Calculated properties

r²SCAN+rVV10 predicts that a-Sb35Se65 (at.%) has a mean Born charge (Sb) of 3.05 e and a mean Born charge (Se) of -1.65 e.
r²SCAN+rVV10 predicts that a-Sb11Se89 (at.%) has a mean Born charge (Sb) of 2.39 e and a mean Born charge (Se) of -0.29 e.